At the HSE06 hybrid DFT level, monoclinic CuGaW2O8 [P2/c] shows a magnetization M of 0.00 μ_B/atom.
At the r²SCAN+rVV10 level, Sn3O2F2 [Pbcn] shows a magnetization M of 0.00 μ_B/atom.
According to r2SCAN meta-GGA, hexagonal Bi2Nb3S6 [P63/mcm] has a magnetization M of 0.00 μ_B/atom.
According to r2SCAN meta-GGA, trigonal Ti2TcNiCuGa [P3m1] has a magnetization M of 0.00 μ_B/atom.
According to r²SCAN+rVV10, MgGe8Te2 [P-3m1] has a magnetization M of 0.00 μ_B/atom.
According to r²SCAN+rVV10, tetragonal Tl2Mg5Te8 [I-4m2] has a magnetization M of 0.00 μ_B/atom.
At the r²SCAN+rVV10 level, trigonal HfSn2S6 [P-31m] shows a magnetization M of 0.00 μ_B/atom.
According to r2SCAN meta-GGA, monoclinic PtSnOsTe2S [P21] has a magnetization M of 0.00 μ_B/atom.